Computed values

- Mn2FeNi (P4mm): r2SCAN with spin–orbit coupling magnetocrystalline anisotropy coefficient -2.13 MJ/m³, magnetic anisotropy ΔE -0.17 meV per magnetic atom
- VMnGa$_{5}$ (Cmmm): r2SCAN with spin–orbit coupling magnetocrystalline anisotropy coefficient 0.036 MJ/m³, magnetic anisotropy ΔE 0.023 meV per magnetic atom, anisotropy field 0.28 T, hardness parameter κ 0.65, upper limit of the energy product 21 kJ/m³
- TaMnPt$_{2}$ (P4/mmm): r2SCAN with spin–orbit coupling magnetocrystalline anisotropy coefficient -0.81 MJ/m³, magnetic anisotropy ΔE -0.30 meV per magnetic atom
- copper manganese arsenide (MnCuAs) (Pnma): r2SCAN with spin–orbit coupling magnetocrystalline anisotropy coefficient 0.074 MJ/m³, magnetic anisotropy ΔE 0.021 meV per magnetic atom
- strontium cerium chromium oxide Sr2CeCrO6 (P21/c): r2SCAN with spin–orbit coupling magnetocrystalline anisotropy coefficient 0.18 MJ/m³, magnetic anisotropy ΔE 0.16 meV per magnetic atom
- Co$_{3}$Sn$_{4}$ (R$\bar{3}$m): r2SCAN with spin–orbit coupling magnetocrystalline anisotropy coefficient -1.64 MJ/m³, magnetic anisotropy ΔE -0.44 meV per magnetic atom
- FeCu$_{8}$ (I4/mmm): r2SCAN with spin–orbit coupling magnetocrystalline anisotropy coefficient 0.25 MJ/m³, magnetic anisotropy ΔE 0.16 meV per magnetic atom
- Cr2Se3 (R-3c): r2SCAN with spin–orbit coupling magnetocrystalline anisotropy coefficient -0.054 MJ/m³, magnetic anisotropy ΔE -0.017 meV per magnetic atom